Simulation summary

solid Mg(C2H12B2N)2(thf) (C2H12B2N has SMILES [BH3-][N+]([BH3-])(C)C), molecular crystal, space group Cc, 2 formula units per primitive cell by r²SCAN+rVV10//rev-vdW-DF2 (remark: the same calculation in rev-vdW-DF2 missed its lab check on differences between like compounds) => energy of sublimation in the static-lattice approximation 118.5 kJ mol⁻¹, enthalpy of sublimation at 298 K, estimated as the static sublimation energy minus 2RT 113.5 kJ mol⁻¹
OH-terminated m-HfO2(-111) (terminal OH: 2.3 nm⁻², bridging OH: 2.3 nm⁻²), C atom (bonded to H, 2 C and Mg; one of 5 alike) of intact adsorbed MgCp2, areal coverage of 0.76 per square nanometer by HSE06 ΔSCF on r²SCAN+rVV10 geometries (remark: not checked against measurements; partly dissociated, with a bond stretched by over 18%) => carbon 1s core-electron binding energy shift (ΔCEBE) relative to the C site bonded to H, 2 C and Mg in a free magnesocene molecule -1.45 eV
Cu (copper) (space group Fm-3m), substitutional Si on the Cu site at the 1/2⟨110⟩ edge dislocation, Burgers vector b = 1/2⟨110⟩, ξ = ⟨112⟩, glide on (111), linear defect density of 1 per 8.7 Å by r²SCAN on PBEsol geometries (remark: this method missed its lab check) => Eb to the dislocation, positive if attractive 0.14 eV
non-crystalline In–Ga–Zn oxide with [In]:[Ga]:[Zn] = 2:2:1, Zn atom (neighbours O at 1.92, 1.98, 2.01 and 2.49 Å; H at 1.68 Å; nearest metal Ga at 2.87 Å; 1.68 Å from the defect) at interstitial H (charge -1; as H on metal; nearest metals Zn at 1.7 Å, Ga at 1.7 Å, Ga at 3.1 Å, Ga at 3.4 Å and Zn at 3.5 Å) by HSE06 on r²SCAN geometries (remark: such values missed their lab check; a learned potential made the glass; usually not the lowest form at this charge) => C_Q(⁶⁷Zn) -11.1 MHz, asymmetry ηQ of the quadrupole coupling tensor 0.72
diamond cubic Si (space group Fd-3m), Zn on Si's site next to interstitial C, charge -1, spin 1/2, about C2v symmetry, nucleus: Si with 4 Si at 2.33 to 2.36 Å, 3.19 Å from the atom with the most spin, mean of 4 alike by DFT-HSE06 (remark: a lower, rearranged state exists; the isotropic part lacks core polarization) => ²⁹Si HFC Axx (principal value of smallest magnitude) -34.6 MHz, intermediate-magnitude principal value of the ²⁹Si hyperfine tensor -35.9 MHz, largest-magnitude principal component of A(²⁹Si) -45.1 MHz
2H-tungsten diselenide (space group P6_3/mmc), Sb-for-Se substitution by r²SCAN+rVV10 => Bader charge on Sb for defect charge state q = -1 -0.06 e
O-vacancy defect in a-In-Ga-Zn-O of metal composition In:Ga:Zn = 5:1:6 (atomic), independent structural model 7 with 162 atoms by DFT-r2SCAN (remark: a learned potential made the glass; not checked against measurements; corrected for the glass's own relaxation) => macroscopic migration barrier, highest saddle on the easiest long-range path minus deepest-site energy, q = +2 1.17 eV
low-density amorphous structure of InGaZnO4 at 5.24 grams per cubic centimetre, Ga atom (neighbours O at 1.83, 1.84 and 1.86 Å; H at 1.63 Å; nearest metal Zn at 3.10 Å; 1.63 Å from the defect) at an O vacancy holding one H (charge -1; as H on metal; the missing O was bonded to 1 In, 1 Ga and 1 Zn; nearest metals Zn at 1.6 Å, Ga at 2.1 Å, In at 2.7 Å, In at 3.6 Å and In at 3.7 Å) by DFT-r2SCAN (remark: such values missed their lab check; a learned potential made the glass; metals trap two of the electrons, and in HSE06 such forms are almost never as stable as charge +1; includes a lasting rearrangement of the glass) => C_Q (e²qQ/h) of ⁷¹Ga 8.8 MHz, asymmetry ηQ of the quadrupole coupling tensor 0.72
SiF3(NH3)⁺ + F + 2e⁻ channel in electron ionization of gaseous SiF4(NH3) by r²SCAN-D4//ωB97X-D3(BJ) (remark: not checked against measurements) => thermochemical threshold at 0 K 12.32 eV
Ti on an outer site of S in free-standing monolayer TiS3 by rev-vdW-DF2 (remark: not checked against measurements) => formation energy when neutral (from hcp Ti and α-S) -0.66 eV, zero-charge formation energy in Ti-rich growth conditions -2.05 eV, zero-charge formation energy in S-rich growth conditions 3.50 eV
O vacancy near the interface of a-HfO2 on ML WSe2, 3.2 Å into the amorphous HfO2 from interface 1, total charge +1, reaction: H in the O vacancy → the vacancy + H on a nearby anion by r²SCAN+rVV10 (remark: one path at one site in one model; an end point may not be fully relaxed; not checked against measurements) => barrier for the forward reaction 1.99 eV, activation energy for the reverse reaction, Ea,r 0.08 eV, reaction energy, ΔE 1.91 eV
H transfer from NH3* to Me-amd* to form HMe-amd* and NH2* on Ir(111), HMe-amd: N,N'-dimethylacetamidine, Me-amd: N,N'-dimethylacetamidinate by r²SCAN+rVV10//rev-vdW-DF2 (remark: the same calculation in rev-vdW-DF2 missed its lab check) => energy barrier measured from the isolated adsorbed reactants 0.90 eV
Si dangling bond with three O back bonds near the interface of SiO2 on 4H-SiC{0001} polar faces, 4.6 Å into the amorphous SiO2 from interface 1, the Si face, (0001), of 4H-SiC against SiO2, total charge 0, reaction: Si• + NH3 → Si-NH2 + H by DFT-r2SCAN (remark: one path at one site in one model; the bonds that change differ from those named; not checked against measurements) => activation energy for the reverse reaction, Ea,r 0.43 eV
the gas-phase dissociative electron attachment e⁻ + nPrCHO → CH3CH2CH2CO + H⁻, parent molecule: butanal by B2GP-PLYP-D3(BJ)//ωB97X-D3(BJ) (remark: not checked against measurements) => thermochemical threshold at 0 K 3.15 eV
Heusler Pd2ScAl, r2SCAN-relaxed structure by LAK + Boltzmann transport with a constant mean free path (remark: the same calculation in r2SCAN missed its lab check; the lattice has imaginary phonons at 295 K in one or more functionals) => apparent carrier concentration from the magnitude of the mean Hall coefficient at 295 K 4.89 ×10²² cm⁻³, Hall mobility at 295 K divided by the mean free path in nm 1.33 cm² V⁻¹ s⁻¹
amorphous Si3N4 with surface densities of 4.3 NH2 and 4.3 NH per nm², MoO2Cl2 adsorbed on a full inhibitor layer of benzotriazole (bound by benzotriazole + NH2* → C6H4N3* + NH3; 3.4 per nm²), in-plane cell area 1.16 nm² by HSE06-D3(BJ)//r²SCAN+rVV10 (remark: not checked against measurements; one patch of a glass that a learned potential made; the slab has a lower form) => molecular adsorption energy (negative if bound) -0.96 eV